Computed values

1. MgNiGa2 (Cmcm): r²SCAN magnetic moment per atom 0.00 μ_B/atom
2. TlCuMnS2 (Cc): r²SCAN formation energy from the elements -0.63 eV per atom
3. Si3Br7 (R-3): r²SCAN+D4 formation energy from the elements -0.59 eV per atom
4. Cs3Fe2O5 (C2): r²SCAN+U formation energy from the elements -1.59 eV per atom
5. BaF2 (P4/nmm): PBE0 magnetic moment per atom 0.00 μ_B/atom
6. YMnSi (P4/nmm): GGA-PBE atomic volume 18.4 Å3/atom
7. Ba4MgZr3O11 (Amm2): r²SCAN atomic volume 15.7 Å3/atom
8. LaSeBr (P4/nmm): r²SCAN+rVV10 formation energy from the elements -2.27 eV per atom
9. Fr9Mn2O2F9 (I4/mmm): r²SCAN+U formation energy from the elements -2.59 eV per atom
10. Ca2Zn3Al (R-3m): GGA-PBE magnetic moment per atom 0.00 μ_B/atom
11. Co2CrBr6 (Pnnm): r²SCAN+U+rVV10 maximum altermagnetic spin splitting 0.33 eV, mean altermagnetic band splitting 0.108 eV, energy by which the lowest altermagnetic ordering is favored over its best non-AM competitor 10.8 meV per magnetic atom
12. LuAuIn (F-43m): r²SCAN B0 88 GPa
13. Mn2SnO6 (P4_2/mnm): r²SCAN+rVV10 magnetic moment per atom 0.00 μ_B/atom
14. ScHfNi2 (Fm-3m): r²SCAN formation energy from the elements -0.43 eV per atom
15. NaCaLuF6 (P3): r²SCAN0 calculated bandgap 11.20 eV
16. TiAuSn (F-43m): r²SCAN magnetic moment per atom 0.33 μ_B/atom